RuO2 on O-precovered Ru(0001) (9.8 O/nm²), 1.02 nm² cell / rev-vdW-DF2 / shortest bond from adsorbate Ru to surface Ru: 2.52 Å / shortest bond from adsorbate O to surface Ru: 2.00 Å / longest Ru-O bond length within the adsorbate: 1.81 Å